[PBEsol on r²SCAN geometries] interstitial Ir in porous organosilicate glass (SiCOH) (methyl:Si ratio 2:3), charge +2, Fermi level at mid-gap, mean over cells' lowest sites (remark: not checked against measurements; the glass is a bond-switching model): dissolution energy relative to bulk Ir = 8.04 eV, E_sol vs. isolated Ir atom = -0.33 eV
[DD-PBE0 on r²SCAN geometries] interstitial Co in amorphous Zr2Al2O7, charge +3, Fermi level at mid-gap, mean over cells' lowest sites (remark: not checked against measurements; a learned potential made the glass): E_sol vs. isolated Co atom = -2.27 eV
[PBEsol on r²SCAN geometries] an extra Y atom in amorphous TaC, relaxed from the largest voids, mean over sites (remark: not checked against measurements; a learned potential made the glass; an estimate, as the glass settled further at some sites; the glass settled further at some sites): dissolution energy relative to bulk Y = -1.55 eV
[PBEsol on r²SCAN geometries] interstitial Mn in amorphous InGaZnO4, charge +4, Fermi level at mid-gap, mean over cells' lowest sites (remark: not checked against measurements; a learned potential made the glass): dissolution energy relative to bulk Mn = -3.45 eV, E_sol vs. isolated Mn atom = -8.00 eV
[DFT-r2SCAN] zirconium (P63/mmc), K_{Zr} defect (remark: not checked against measurements): dissolution energy of K, referenced to bulk K = 3.39 eV
[RPBE on r²SCAN geometries] interstitial Ge in amorphous Ru50Ti50, relaxed from the largest voids, mean over sites (remark: not checked against measurements; a learned potential made the glass): dissolution energy relative to bulk Ge = -0.50 eV, solution energy at the saddle point of the lowest-barrier hop, relative to bulk Ge = 0.48 eV
[DFT-r2SCAN] Ti3SiC2 (P63/mmc), Rh on Ti's site, the lowest of the inequivalent sites (remark: not checked against measurements): solution energy of Rh relative to bulk Rh and bulk Ti = 2.15 eV
[PBEsol on r²SCAN geometries] Mo3Al (Pm-3n), Ni_{Mo} defect, rich limits set by the pure elements or spontaneous vacancies, ignoring other compounds (remark: not checked against measurements): Ni impurity formation energy in the Mo-rich limit, referenced to bulk Ni = 1.15 eV, Ni impurity formation energy in the Al-rich limit, referenced to bulk Ni = 0.83 eV
[PBEsol on r²SCAN geometries] extra Sn atom in amorphous phosphosilicate with eight Si per P, charge 0, mean over cells' lowest sites (remark: not checked against measurements; the glass is a bond-switching model): dissolution energy relative to bulk Sn = 1.44 eV, E_sol vs. isolated Sn atom = -2.13 eV
[optB86b-vdW on r²SCAN geometries] iridium monosilicide (Pnma), Na_{Si} defect (remark: not checked against measurements; may not be converged with the cell's size): solution energy of Na relative to bulk Na and bulk Si = 3.51 eV
[RPBE on rescaled r²SCAN geometries] nickel monosilicide (Pnma), one I atom captured by the Ni monovacancy, I next to 5 Ni and 4 Si, one Si atom moved from its own site to a site of Ni, including the vacancy's formation, I taken from HI with release of H2, removed Ni referred to the pure element (remark: not checked against measurements): dissolution energy neglecting zero-point vibrations = 6.45 eV, energy of dissolution (r2SCAN ZPVE included) = 6.48 eV
[RPBE on r²SCAN geometries] hafnium diboride (P6/mmm), Cr_{Hf} defect, rich limits set by the pure elements or spontaneous vacancies, ignoring other compounds (remark: not checked against measurements; may not be converged with the cell's size): Cr impurity formation energy in the Hf-rich limit, referenced to bulk Cr = 3.04 eV, Cr impurity formation energy in the B-rich limit, referenced to bulk Cr = 0.11 eV
[optB86b-vdW on r²SCAN geometries] WN (Pm-3m), Ta on W's site, rich limits set by the pure elements or spontaneous vacancies, ignoring other compounds (remark: not checked against measurements): Ta impurity formation energy in the W-rich limit, referenced to bulk Ta = -0.98 eV, Ta impurity formation energy in the N-rich limit, referenced to bulk Ta = -2.07 eV
[DFT-r2SCAN] an extra Ir atom in phosphosilicate glass with one P to eight Si, charge +1, Fermi level at mid-gap, mean over cells' lowest sites (remark: not checked against measurements; the glass is a bond-switching model): dissolution energy relative to bulk Ir = 5.21 eV, E_sol vs. isolated Ir atom = -1.89 eV
[PBEsol on r²SCAN geometries] interstitial Ti in amorphous Al3O3N, charge 0, mean over cells' lowest sites (remark: not checked against measurements; a learned potential made the glass): dissolution energy relative to bulk Ti = 2.13 eV, E_sol vs. isolated Ti atom = -3.69 eV
[r²SCAN+rVV10] amorphous In2O3, one He atom, at one cell's lowest site, centred 2.41 Å from the nearest atom of the undisturbed glass, closest contact He to O 2.50 Å (remark: not checked against measurements; a learned potential made the glass): insertion energy (from the gas phase, negative when bound) = 0.19 eV, change in zero-point energy on dissolution = 0.04 eV
[PBEsol on r²SCAN geometries] an extra V atom in amorphous Ru50Ti50, relaxed from the largest voids, mean over sites (remark: not checked against measurements; a learned potential made the glass): dissolution energy relative to bulk V = 0.13 eV
[PBEsol on r²SCAN geometries] zirconium nitride (Fm-3m), Os_{Zr} defect (remark: not checked against measurements): solution energy of Os relative to bulk Os and bulk Zr = 6.13 eV
[PBEsol on r²SCAN geometries] titanium disilicide (Cmcm), In_{i} defect (remark: not checked against measurements; a lower, disordered structure isn't counted; it pushes an atom of Si off its site): dissolution energy of In, referenced to bulk In = 5.84 eV
[DFT-r2SCAN] Nb4N3 (I4/mmm), substitutional Au on the N site, lowest-energy inequivalent site, rich limits bounded by the elemental phases or spontaneous vacancy formation, competing compounds not considered (remark: not checked against measurements): Au impurity formation energy in the Nb-rich limit, referenced to bulk Au = 5.43 eV, Au impurity formation energy in the N-rich limit, referenced to bulk Au = 7.60 eV
[rev-vdW-DF2 on r²SCAN+rVV10 geometries] non-crystalline SnO2, one N2 molecule, at one cell's lowest site, centred 2.24 Å from the nearest atom of the undisturbed glass, closest contact N to O 2.39 Å (remark: not checked against measurements; a learned potential made the glass; for the intact gas, which may also react with the glass): insertion energy (from the gas phase, negative when bound) = 1.03 eV
[DFT-r2SCAN] niobium trialuminide (I4/mmm), Ti_{Nb} defect (remark: not checked against measurements): solution energy of Ti relative to bulk Ti and bulk Nb = 0.27 eV
[DFT-r2SCAN] iridium oxide (P42/mnm), Os_{O} defect, rich limits set by the pure elements or spontaneous vacancies, ignoring other compounds (remark: not checked against measurements): Os impurity formation energy in the Ir-rich limit, referenced to bulk Os = 5.88 eV, Os impurity formation energy in the O-rich limit, referenced to bulk Os = 7.31 eV
[HSE06 on r²SCAN geometries] interstitial In in amorphous La2O3, charge +2, Fermi level at mid-gap, mean over cells' lowest sites (remark: not checked against measurements; a learned potential made the glass; an electronic state is unsure; the glass settled further in some cells; this method may prefer other sites): E_sol vs. isolated In atom = -2.05 eV
[rev-vdW-DF2 on r²SCAN+rVV10 geometries] non-crystalline TiO2, one triplet O2 molecule, at one cell's lowest site, centred 1.99 Å from the nearest atom of the undisturbed glass, closest contact O to O 2.39 Å (remark: not checked against measurements; a learned potential made the glass; the search can miss sites where the gas takes an electron or reacts): insertion energy (from the gas phase, negative when bound) = 0.98 eV
[RPBE on r²SCAN geometries] interstitial Re in amorphous Ti47N33O20, relaxed from the largest voids, mean over sites (remark: not checked against measurements; a learned potential made the glass): dissolution energy relative to bulk Re = 2.32 eV
[DD-PBE0 on r²SCAN geometries] interstitial Ge in amorphous AlN, charge +4, Fermi level at mid-gap, mean over cells' lowest sites (remark: not checked against measurements; a learned potential made the glass): E_sol vs. isolated Ge atom = 0.38 eV
[DFT-r2SCAN] niobium disilicide (P6222), W_{Si} defect (remark: not checked against measurements): solution energy of W relative to bulk W and bulk Si = 2.74 eV
[RPBE on rescaled r²SCAN geometries] niobium (Im-3m), F–vacancy complex, F next to 5 Nb, including the vacancy's formation, F taken from F2 gas (remark: not checked against measurements): dissolution energy neglecting zero-point vibrations = -0.47 eV, energy of dissolution (r2SCAN ZPVE included) = -0.45 eV
[RPBE on r²SCAN geometries] rhodium aluminide (Pm-3m), Pt_{Rh} defect, rich limits set by the pure elements or spontaneous vacancies, ignoring other compounds (remark: not checked against measurements): Pt impurity formation energy in the Rh-rich limit, referenced to bulk Pt = 0.26 eV, Pt impurity formation energy in the Al-rich limit, referenced to bulk Pt = -1.33 eV
[DFT-r2SCAN] interstitial Mo in amorphous Zr2Al2O7, charge +5, Fermi level at mid-gap, mean over cells' lowest sites (remark: not checked against measurements; a learned potential made the glass): dissolution energy relative to bulk Mo = 1.72 eV, E_sol vs. isolated Mo atom = -3.89 eV
[PBEsol on r²SCAN geometries] pentatitanium trisilicide (P63/mcm), Ga_{Ti} defect, the lowest of the inequivalent sites (remark: not checked against measurements): solution energy of Ga relative to bulk Ga and bulk Ti = 1.64 eV